Calculated properties

formula & space group & functional & remark & magnetic moment per atom [μB per atom] \\
\hline
monoclinic KAuCl3 & No. 12 & HSEsol & - & 0.00 \\
monoclinic RbNdRu4P4 & No. 12 & r2SCAN & 4f moments left out & 0.00 \\
cubic Li2PtGe & No. 216 & r2SCAN+rVV10 & - & 0.00 \\
CuNiCo3O8 & Cm & r2SCAN+U & - & 0.00 \\
cubic Hg3Re2O8S2 & No. 199 & HSE06 & - & 0.00 \\
tetragonal CsIr2SbAs & No. 129 & r2SCAN & - & 0.00 \\
triclinic lithium cobaltate & No. 2 & r2SCAN & - & 0.20 \\
monoclinic Pb2NiTeO6 & No. 12 & r2SCAN & - & 0.00 \\